* Ca2 S1 Se2 Sn1 (space group Imm2), ε_biax = +2.25% in the (001) plane: r²SCAN volume 27 Å³ per atom
* Ag2 Hg1 S3 Se1 Sn1 (space group Cm), -2% uniaxial strain parallel to [010]: GGA-PBEsol volume 25 Å³ per atom
* Cd3 Mg2 S3 Se2 (space group R3m), ε_biax = -1.5% in the (0001) plane: GGA-PBEsol volume 25 Å³ per atom
* Cd1 Cs1 Na1 S2 (space group I-4m2): mBEEF volume 29 Å³ per atom
* Be1 S4 Zn3 (space group R3m), +0.8% uniaxial strain parallel to [1-100]: GGA-PBEsol volume 18 Å³ per atom
* Al2 As1 In3 Sb4 (space group R3m), ε_biax = -0.5% in the (0001) plane: SevenNet-l3i5 (machine-learned potential) volume 32 Å³ per atom
* Bi1 Ca1 Cl1 Mg1 (space group R-3m): PET-OMAD-S+D3(BJ) (machine-learned potential) volume 26 Å³ per atom
* Fe3 Ni1 Zr8 (space group P422): MACE-MPA-0 (machine-learned potential) volume 19 Å³ per atom
* Ba3 S2 Se1 (space group P-3m1): GGA-PBEsol volume 33 Å³ per atom
* Ru2Ni (space group P-3m1), +1.6% biaxial strain in the (0001) plane: r²SCAN volume 13 Å³ per atom
* Ga2Sc3N5 (space group R3m): optPBE-vdW volume 14 Å³ per atom
* As4 Ga7 Sb3 (space group R3m), external pressure of 8 GPa: HSE volume 23 Å³ per atom